DFT results

Within GGA-PBEsol, rhombohedral GaBi2ScO6 (R-3) (-2% biaxial strain parallel to (0001)) is found to have an out-of-plane strain normal to (0001) of 1.171 %.

rhombohedral zinc tin nitride (R3m) (-2% biaxial strain parallel to (0001)) was studied in r²SCAN, where its out-of-plane strain normal to (0001) equals 1.256 %.

Within GGA-PBEsol, trigonal GeSi2C2Sn (P3m1) (+2.25% biaxial strain parallel to (0001)) is found to have an out-of-plane strain normal to (0001) of -0.804 %.

rhombohedral barium hexafluorostannate (R-3) (+1.5% biaxial strain parallel to (0001)) was studied in r²SCAN, where its out-of-plane strain normal to (0001) equals -0.392 %.

trigonal HfSSe (P3m1) (+0.5% biaxial strain parallel to (0001)) was studied in PBE+D3(BJ), where its out-of-plane strain normal to (0001) equals -0.199 %.

Within GGA-PBEsol, VN (P63/mmc) (-1% biaxial strain in the (0001) plane) is found to have an out-of-plane strain normal to (0001) of 0.475 %.

Within GGA-PBEsol, ThCo3 (R-3m) (+1% biaxial strain in the (0001) plane) is found to have an out-of-plane strain normal to (0001) of -0.881 %.

Ti3C2Si (P63/mmc) (-1.6% biaxial strain in the (0001) plane) was studied in GGA-PBE, where its out-of-plane strain normal to (0001) equals 0.914 %.

Within PBE+D3(BJ), hexagonal ordered W0.5Mo0.5Se2 (P-6m2) (+1.6% biaxial strain parallel to (0001)) is found to have an out-of-plane strain normal to (0001) of -0.612 %.

Mo3VTe8 (P-6m2) (-1.5% biaxial strain in the (0001) plane) was studied in rev-vdW-DF2, where its out-of-plane strain normal to (0001) equals 0.940 %.

Within GGA-PBEsol, Ta3Mo2CrN6 (P3m1) (+0.5% biaxial strain in the (0001) plane) is found to have an out-of-plane strain normal to (0001) of -0.231 %.

Within PBE+D3(BJ), trigonal Mo2W2S3Se5 (P3m1) (-3% biaxial strain parallel to (0001)) is found to have an out-of-plane strain normal to (0001) of 1.144 %.

AlTa3C2 MAX phase (+2% biaxial strain parallel to (0001)) was studied in GGA-PBE, where its out-of-plane strain normal to (0001) equals -1.529 %.

hexagonal NbMoSe4 (P-6m2) (-0.8% biaxial strain parallel to (0001)) was studied in PBE+D3(BJ), where its out-of-plane strain normal to (0001) equals 0.314 %.

Within PBE+D3(BJ), TaMo3S8 (P-6m2) (+4.5% biaxial strain in the (0001) plane) is found to have an out-of-plane strain normal to (0001) of -1.234 %.

Within GGA-PBEsol, trigonal MoW2 (P-3m1) (+1.5% biaxial strain parallel to (0001)) is found to have an out-of-plane strain normal to (0001) of -1.183 %.